With transition-state theory on ωB97M-V//r2SCAN+rVV10, we obtain for the reaction O-H* + MoO2Cl2 → O-MoO2Cl* + HCl at a full inhibitor layer of acetylacetone (enol) (bound by Hacac + OH* → C5H7O2* + H2O; 3.3 per nm²), less one molecule per cell, on amorphous HfO₂ surface with an OH density of 6.7 nm⁻² (at a gas pressure of 10 Pa, in a 1.19 nm² simulation cell) (remark: not checked against measurements; from a constrained structure, not a true saddle; one patch of a glass that a learned potential made; the products lie above the transition state; with estimated vibrations) a base-10 logarithm of the per-site net rate in s⁻¹ at 250 °C, assuming no competing reactions of 4.2, a base-10 logarithm of the per-site net rate in s⁻¹ at 400 °C, assuming no competing reactions of 4.0 and a base-10 logarithm of the per-site net rate in s⁻¹ at 550 °C, assuming no competing reactions of 3.6.
Calculations on the reaction Si2Cl6 → Si2Cl5* + Cl* at a full inhibitor layer of butanethiol (bound by BuSH → C4H9S* + ½ H2; 6.1 per nm²), less one molecule per cell, on bare Cu(111) (1.48 nm² cell, gas at 10 Pa) with transition-state theory on rev-vdW-DF2//r2SCAN+rVV10 (remark: not checked against measurements; the inhibitors move aside, over an unknown barrier; the product can fall back, so it assumes a further step that takes 1 s; with estimated vibrations) yield a base-10 logarithm of the per-site net rate in s⁻¹ at 250 °C, assuming no competing reactions of -26.1, a base-10 logarithm of the per-site net rate in s⁻¹ at 400 °C, assuming no competing reactions of -23.1 and a base-10 logarithm of the per-site net rate in s⁻¹ at 550 °C, assuming no competing reactions of -21.1.
Calculations on the reaction [C2H3O2]* + Ru(acac)2(CO)2 → [C2H3O2]Ru(acac)2(CO)* + CO (Ru(acac)2(CO)2 = bis(acetylacetonato)dicarbonylruthenium) at a full inhibitor layer of acetic acid (bound by AcOH + OH* → C2H3O2* + H2O; 3.4 per nm²), less one molecule per cell, on amorphous SiO₂ surface with an OH density of 4.1 nm⁻² (at a gas pressure of 10 Pa, in a 1.45 nm² simulation cell) with transition-state theory on rev-vdW-DF2//r2SCAN+rVV10 (remark: not checked against measurements; an unconfirmed saddle; one patch of a glass that a learned potential made; the separated products may be too high; the slab has a lower form; with estimated vibrations) yield a base-10 logarithm of the per-site net rate in s⁻¹ at 150 °C, assuming no competing reactions of -24.5, a base-10 logarithm of the per-site net rate in s⁻¹ at 250 °C, assuming no competing reactions of -20.5 and a base-10 logarithm of the per-site net rate in s⁻¹ at 350 °C, assuming no competing reactions of -17.8.
With transition-state theory on rev-vdW-DF2//r2SCAN+rVV10, we obtain for the reaction [C5H7O2]* + Mo(CO)6 → [C5H7O2]Mo(CO)5* + CO at a full inhibitor layer of acetylacetone (enol) (bound by Hacac + OH* → C5H7O2* + H2O; 3.6 per nm²) on amorphous Al₂O₃ surface with an OH density of 7.2 nm⁻² (at a gas pressure of 10 Pa, in a 1.11 nm² simulation cell) (remark: not checked against measurements; one patch of a glass that a learned potential made; the slab has a lower form; with estimated vibrations) a base-10 logarithm of the per-site net rate in s⁻¹ at 150 °C, assuming no competing reactions of -10.7, a base-10 logarithm of the per-site net rate in s⁻¹ at 250 °C, assuming no competing reactions of -8.6 and a base-10 logarithm of the per-site net rate in s⁻¹ at 350 °C, assuming no competing reactions of -7.2.